First-principles data

* Zr3HfCN3 (No. 160), substitutional Sc impurity at the Zr site (site 2 of 3), 1 in 12: DFT-PBEsol average DOS within approximately ±0.4 eV of the Fermi level 0.284 states/eV per atom
* Zr3WS2Se6 (No. 156), neutral vacancy on the Se sublattice (site 6 of 6), 36-atom cell: rVV10 average DOS within approximately ±0.4 eV of the Fermi level 0.376 states/eV per atom
* Na2NBr (No. 187), neutral He interstitial defect, 32-atom cell: DFT-PBEsol average DOS within approximately ±0.4 eV of the Fermi level 0.310 states/eV per atom
* Al2CuIr (No. 67): DFT-r2SCAN average DOS within approximately ±0.4 eV of the Fermi level 0.072 states/eV per atom
* CuGaInO4 (No. 160): DFT-PBE (remark: doubtful) average DOS within approximately ±0.4 eV of the Fermi level 0.267 states/eV per atom, spin polarization near the Fermi level -64.40 %
* AlTaTi2C2 (No. 186): DFT-PBEsol average DOS within approximately ±0.4 eV of the Fermi level 0.326 states/eV per atom
* VHf2C3 (No. 71): DFT-PBE average DOS within approximately ±0.4 eV of the Fermi level 0.345 states/eV per atom
* Cs2CuF6 (Fm-3m): DFT (LDA) (remark: doubtful) average DOS within approximately ±0.4 eV of the Fermi level 0.380 states/eV per atom, spin polarization near the Fermi level 62.94 %
* Pb3SiC2, sheet: DFT-PBEsol average DOS within approximately ±0.4 eV of the Fermi level 0.315 states/eV per atom
* Zr2SSe2Te (P3m1): optB88-vdW average DOS within approximately ±0.4 eV of the Fermi level 0.457 states/eV per atom
* Pd12Th3Hf (No. 164), neutral vacancy on the Th sublattice (site 1 of 2), 32-atom cell: DFT-r2SCAN average DOS within approximately ±0.4 eV of the Fermi level 0.262 states/eV per atom
* Ti3TaN4 (No. 164), neutral vacancy on the Ta sublattice, 32-atom cell: WC average DOS within approximately ±0.4 eV of the Fermi level 0.592 states/eV per atom